Computed values

According to r2SCAN, Cu6Al5(1 0 0) surface (Cm) has a surface formation energy of 1.35 J m⁻². According to r2SCAN, the (121) surface of CaRh3Si2 (Imma) has a surface formation energy of 1.81 J m⁻². At the r²SCAN+rVV10 level, full-Heusler Li2TlBi(2 1 1) surface shows a surface formation energy of 0.53 J m⁻². According to r2SCAN, the (110) surface of LaRh5P2 (Immm) has a surface formation energy of 1.69 J m⁻². At the r2SCAN level, the (10-11) surface of GdMgAu (P-62m) shows a surface formation energy of 1.12 J m⁻². According to r2SCAN, CuAu-type In0.5Ga0.5As(0 0 1) surface has a surface formation energy of 0.77 J m⁻². At the r²SCAN+rVV10 level, LaAuSb2(1 0 1) surface (P4/nmm) shows a surface formation energy of 0.89 J m⁻². At the r²SCAN+rVV10 level, the (201) surface of SrAuGa (P213) shows a surface formation energy of 0.93 J m⁻². At the PBEsol level, Hf2Si(1 0 1) surface (I4/mcm) shows a surface formation energy of 2.39 J m⁻². At the r²SCAN+U level, orthorhombic YFeO3(1 0 0) surface shows a surface formation energy of 1.36 J m⁻². At the r2SCAN level, BaCu2GeS4(10-13) surface (P3121) (remark: may be polar) shows a surface formation energy of 0.59 J m⁻². According to r2SCAN, MgCoGe2(0 1 0) surface (Cmcm) (spin polarization neglected) has a surface formation energy of 1.03 J m⁻².